(Gd0.875La0.125)2CuO4 [I4/mmm], random alloy by r2SCAN meta-GGA -> formation enthalpy -2.87 eV/atom
Ga0.867As0.133P [F-43m], random alloy by r2SCAN meta-GGA (remark: The cell didn't keep the structure that is given, since it was strained by 5%, so its values are those of a distorted form) -> formation enthalpy -0.35 eV/atom
NbTaAs (25% Nb) [I4_1md], random alloy by r2SCAN meta-GGA -> formation enthalpy -0.68 eV/atom
Y2Sc2Ir7Ge6 [Im-3m], random alloy by r2SCAN meta-GGA -> formation enthalpy -0.93 eV/atom
IrF4 [P2_1/c] by r2SCAN+rVV10 -> formation enthalpy -1.56 eV/atom
rock-salt TmAs [Fm-3m] by r2SCAN meta-GGA -> formation enthalpy -1.79 eV/atom; vs experiment: formation enthalpy -72.8 kcal/mol, or -1.58 eV/atom (NaCl structure)
Cu2HgSnTe1.5S2.5 [I-42m], random alloy by r2SCAN+rVV10 -> formation enthalpy -0.27 eV/atom
α-VO(TeO3) by r2SCAN+U -> formation enthalpy -1.84 eV/atom